DFT results

* gas-phase ligand-exchange reaction HfF₄ + Al(C₂H₅)₃ → Hf(C₂H₅)F₃ + Al(C₂H₅)₂F: ωB97M-V//ωB97X-D3(BJ) (remark: not checked against measurements) reaction enthalpy at 298 K 12.8 kJ/mol, Gibbs energy of reaction at 100 °C and 1 bar 0.6 kJ/mol, Gibbs energy of reaction at 200 °C and 1 bar -2.5 kJ/mol, Gibbs energy of reaction at 300 °C and 1 bar -5.5 kJ/mol, Gibbs energy of reaction at 400 °C and 1 bar -8.6 kJ/mol
* pyridine* on clean Cu(111), coverage 1.14 per nm², intact: RPA@PBEsol//r²SCAN+rVV10 (remark: this method missed its lab check) adsorption energy (negative if bound) -0.71 eV
* gas-phase reaction Se(NEtMe)2 → Se(NEtMe) + NEtMe: PBE0-D3(BJ) (remark: not checked against measurements) bond dissociation enthalpy at 298 K 165.5 kJ/mol, reaction entropy at 298 K and 1 bar 209 J/(mol K)
* cyclo[C(C(CH)(CH2))CCHC(CH2)CHCH] adsorbed on Ru(10-15): r²SCAN+rVV10//rev-vdW-DF2 (remark: the same calculation in rev-vdW-DF2 missed its lab check) formation energy (against CH4(g) and H2(g)) 8.12 eV
* amorphous form of InGaZnO₄, O atom (bonded to 2 In, 1 Ga and 1 Zn; 3.57 Å from the defect) at an O vacancy (charge 0; the missing O was bonded to 3 In and 1 Ga; nearest metals In at 1.8 Å, In at 2.0 Å, In at 2.2 Å, Ga at 2.4 Å and Ga at 3.3 Å): DFT-r2SCAN (remark: such values missed their lab check; a learned potential made the glass) quadrupole coupling C_Q of ¹⁷O -3.11 MHz, field-gradient asymmetry η 0.29
* amorphous In-Ga-Zn-O (In:Ga:Zn = 3:1:2), O atom (bonded to 3 In and 1 Zn; 3.78 Å from the defect) at an O vacancy (charge 0; the missing O was bonded to 3 In and 1 Zn; nearest metals Zn at 1.6 Å, In at 1.9 Å, In at 2.5 Å, In at 2.9 Å and In at 3.1 Å): LAK on r²SCAN geometries (remark: such values missed their lab check; a learned potential made the glass; it may ionize in a larger cell) quadrupole coupling C_Q of ¹⁷O 1.24 MHz
* amorphous SiO₂ with 4.1 OH per 100 Å² of surface, reaction Ru(acac)2(CO)2 → Ru(acac)2(CO)* + CO (Ru(acac)2(CO)2 = bis(acetylacetonato)dicarbonylruthenium) at a full inhibitor layer of (dimethylamino)trimethylsilane (bound by SiMe3(NMe2) + H* → SiC3H9* + C2H7N; 2.8 per nm²), 1.45 nm² cell: ωB97M-V//r²SCAN+rVV10 (remark: not checked against measurements; one patch of a glass that a learned potential made; the separated products may be too high; the slab has a lower form) reaction energy (from the separated reactants to the separated products) 1.41 eV
* amorphous HfO2 with 6.7 OH per nm², reaction O-H* + Ta(NMe2)5 → O-Ta(NMe2)4* + HNMe2 (first ligand exchange), 1.19 nm² cell: r²SCAN+rVV10 (remark: this method missed its lab check on barriers; a barrierless path may exist; a more strongly bound state lies off this path; one patch of a glass that a learned potential made) activation barrier (from the adsorbed state) 0.15 eV
* aqueous half-reaction [MoOCl(OH)3(H2O)]⁻ + e⁻ ⇌ [MoCl(OH)5]²⁻: PBE0-D3(BJ)/SMD//B3LYP-D4 with 12 explicit outer waters (remark: the method's mean absolute error on like measurements is 0.19 V) standard reduction potential vs SHE -0.63 V
* Cu₄TlSe₃ (P4/mmm), r2SCAN structure: LAK + Boltzmann transport with a constant mean free path (remark: the same calculation in r2SCAN missed its lab check; the mean Hall coefficient's sign depends on the scattering that is assumed; so anisotropic that a polycrystal's value can lie far from the mean) ordinary weak-field Hall coefficient at 295 K (negative if electron-like) (field along a) 4.21 ×10⁻¹⁰ m³/C, ordinary weak-field Hall coefficient at 295 K (negative if electron-like) (field along c) 8.79 ×10⁻¹⁰ m³/C, ordinary weak-field Hall coefficient at 295 K (negative if electron-like) (averaged over directions) 5.74 ×10⁻¹⁰ m³/C
* theta-Al₂O₃, (Hᵢ–F(O)) defect complex, in its lowest form at each charge: DFT-HSE06 (remark: the pair may not be bound; not checked against measurements) change in formation energy at a hydrostatic volume change of -1.5% (charge +2, Fermi level at the valence band top) 89 meV, change in formation energy at a hydrostatic volume change of +1.5% (charge +2, Fermi level at the valence band top) -93 meV, change in formation energy at -2% biaxial strain in the (001) plane (charge +2, Fermi level at the valence band top) 219 meV, change in formation energy at +2% biaxial strain in the (001) plane (charge +2, Fermi level at the valence band top) -214 meV, change in formation energy at -1% strain under uniaxial stress along [100] (charge +2, Fermi level at the valence band top) 20 meV, change in formation energy at +1% strain under uniaxial stress along [100] (charge +2, Fermi level at the valence band top) -21 meV
* reaction Ni(cyclo[CCHCHCHCH])(Cp)* → Ni(Cp)* + cyclo[CCHCHCHCH]* on Ni/Si-terminated NiSi(111): RPBE//rev-vdW-DF2 (remark: this method puts whole depositions too far uphill) reaction energy (each species adsorbed separately) -0.65 eV